Simulation summary

Q: What does hybrid DFT (HSE06) give for Ba2AuCu (R3m) (-1.2% uniaxial strain along [1-100])?
A: The V/N is 39.0 Å³ per atom.